Calculated properties

1. 4-cation-layer (0001) free-standing slab of La₂O₃ in the hexagonal P-3m1 phase, peroxide-capped faces, 2 added O per face per 53 Å² cell, 2×2 periodicity, orientation indexed to a = 3.9 Å, b = 3.9 Å, c = 6.1 Å: r2SCAN+rVV10 (remark: not checked against measurements; rough) E(triplet) − E(singlet) 4.3 eV